{"compound": "MgSc5Ni6", "space_group": "Immm", "method": "r2SCAN", "heat of formation [eV atom⁻¹]": -0.43}
{"compound": "Al5AsTe2Se2", "space_group": "No. 71", "method": "HSE06", "N(E) within ~0.4 eV of EF [states/eV per atom]": 0.289}
{"compound": "Cu2HgSiSe4", "space_group": "No. 121", "system": "neutral mercury interstitial, 32-atom host supercell, chemical potentials taken from the elemental phases", "method": "N12", "remark": "doubtful: it includes the strain energy of another functional's geometry", "formation enthalpy [eV]": 2.35}
{"compound": "MnCoPd3Ni3", "space_group": "No. 99", "method": "PBEsol", "N(E) within ~0.4 eV of EF [states/eV per atom]": 1.171, "spin polarization P close to the Fermi level [%]": -46.66, "largest local magnetic moment (spin contribution) [Bohr magnetons]": 3.479}